First-principles data

- Si2CN4 in No. 7, substitutional vanadium on the Si site, 1 in 8: r²SCANh calculated widest DOS gap near the Fermi level E_F 1.866 eV, calculated energy of the lowest unoccupied state relative to the highest occupied state 1.866 eV, net spin magnetization integrated over the cell 1 μB, largest single-site spin moment (m_max) 0.971 μB
- (010)-oriented Ca7Pd2Au2 surface in No. 44, 7.6 Å film: GAM calculated bandgap energy 0.0 eV
- SrNiSi2 in No. 166: DFT-HSE06 density of states within about 0.4 eV of the Fermi energy 0.240 states/eV per atom
- Ca2CuGe2 in No. 12, point defect Ta_{Ca} (11-fold site), 1 in 12: r²SCAN+D3(BJ)-ATM density of states within about 0.4 eV of the Fermi energy 0.290 states/eV per atom
- Co14Al23Ge in No. 1: DFT-HSE06 density of states within about 0.4 eV of the Fermi energy 0.232 states/eV per atom
- Ba2SiS4 in No. 11, neutral point defect S_{Si}, 28-atom cell: DFT-HSE06 calculated widest DOS gap near the Fermi level E_F 2.134 eV, calculated energy of the lowest unoccupied state relative to the highest occupied state 2.134 eV
- LaZnIn in No. 157, point defect Cd_{Zn} (next to 3 In and 6 La), 1 in 9: DFT-PBEsol density of states within about 0.4 eV of the Fermi energy 0.697 states/eV per atom
- Ba2NiF6 in No. 164: SCAN+rVV10 largest single-site spin moment (m_max) 1.748 μB [expt.: Ba2NiF6 (tetragonal, I4/mmm): ordered moment = 1.9 μB (for Ni, 4.2 K)]
- BaIrGa2 in R-3m, (11-20) surface, 4.3 Å film: DFT-PBEsol calculated bandgap energy 0.0 eV
- V4N3 in I4/mmm, (100) surface, 6.1 Å film: DFT-PBEsol density of states within about 0.2 eV of the Fermi energy 0.806 states/eV per atom
- V2MoCr in Fm-3m, Mn substituting for Mo, 1 in 8: DFT-HSE06 energy of substitution 1.0 eV
- Pd4Si, (101) film, about 9 Å thick, with Ag for the outermost Pd: DFT-PBEsol average nearest-neighbor distance 2.383 Å, z_max − z_min of the atomic positions 8.076 Å, separation between a replacement atom and the closest atom in the rest of the thin film 2.524 Å
- SrRh2P2 in No. 139, point defect As_{P}, 1 in 10: DFT-r2SCAN energy of substitution 0.4 eV
- V2CdCl6 in No. 12, point defect Ti_{V}, 1 in 6: r²SCAN+rVV10 (remark: not the ground state) energy of substitution -0.2 eV
- α-GeSe in No. 62, point defect Rh_{Ge}, 1 in 16: HSEsol (remark: doubtful) calculated widest DOS gap near the Fermi level E_F 0.702 eV [expt.: undoped GeSe (orthorhombic, Pnma): band gap = 1.1 eV (indirect)]
- Zr2Sn3S3Se7 in Cm: HSE06+D3(BJ) calculated minimum direct band gap 1.192 eV
- (110)-oriented CuSbTe surface in No. 62, 8.2 Å film: HSEsol calculated bandgap energy 1.0 eV
- GaBN2 in Amm2: LAK (remark: doubtful: it includes the strain energy of another functional's geometry) E_mix (ref. BN and GaN, both P-6m2) 205.1 meV/atom
- RhTeCl in No. 12: MACE-MPA-0+D3(BJ) (machine-learned potential) volume 23 A^3/atom
- (0001)-oriented Ti3AsSe3 surface in No. 176, 8.8 Å film: r²SCAN+SOC density of states within about 0.2 eV of the Fermi energy 1.041 states/eV per atom
- LiAlP2S6 in No. 15, sheet, 1 layer: DFT (LDA) calculated minimum direct band gap 2.929 eV
- (010)-oriented ZrPt6Zn5 surface in No. 65, 6.0 Å film: r²SCAN+SOC (remark: doubtful: it includes the strain energy of another functional's geometry) γ_surf 1.7 J/m²
- (010)-oriented Y2Se2Te surface in No. 71, 8.4 Å film: DFT-HSE06 calculated bandgap energy 2.4 eV
- (010)-oriented Sc5AlN6 surface in No. 65, 19.8 Å film: DFT-r2SCAN γ_surf 1.2 J/m²
- Sn2TeSe6 in C2/m: PET-OMat-S+D3(BJ) (machine-learned potential) volume 26 A^3/atom
- (100)-oriented Co3Ag2Cu2 surface in No. 107, 6.6 Å film: HISS (remark: doubtful: it includes the strain energy of another functional's geometry) γ_surf 1.1 J/m²
- YCuSi in No. 129, point defect Ga_{Si}, 1 in 8: DFT-r2SCAN density of states within about 0.4 eV of the Fermi energy 0.376 states/eV per atom
- Y6AsP4Bi in No. 12: DFT-PBEsol calculated bandgap energy 0.0 eV
- Ag2GaAlSe4 in No. 82, neutral point defect Ag_{Al}, 32-atom cell, from the pure elements: AM05 (remark: doubtful: it includes the strain energy of another functional's geometry) formation energy E_f 2.9 eV
- YAuAgAl in No. 216: DFT-PBEsol density of states within about 0.2 eV of the Fermi energy 0.382 states/eV per atom, average Fermi velocity 6.885 10⁵ m/s, G_VRH 13.65 GPa, polycrystalline Young's modulus (Hill) 39.24 GPa, elastic stiffness coefficient c11 126.5 GPa, elastic stiffness coefficient c12 94.96 GPa
- MgSc3Ni2 in P4/mmm: DFT-PBEsol min. optical phonon freq. at Γ (imag. as negative) 91.84 cm-1
- CaHg2 in P6/mmm, (11-20) surface, 7.3 Å film: PET-OMat-S (machine-learned potential) γ_surf 0.5 J/m²